Simulation summary

Formula & Symmetry & Theory & Minimum optical phonon frequency ω$_{min}$ at the Γ point (imaginary modes negative) [cm⁻¹] \\
\hline
Zr4O2SbS & P-6m2 & GGA-PBEsol & 88.39 \\